reduced-density amorphous InGaZnO4 (ρ = 4.75 g cm⁻³), Ga atom (bonded to 4 O at 1.83 to 1.86 Å) (the higher in coupling of 2 such), defect-free quenched configuration #8 / r²SCAN (remark: such values missed their lab check; a learned potential made the glass) / ⁷¹Ga QCC (C_Q) -7.1 MHz / electric field gradient asymmetry parameter 0.87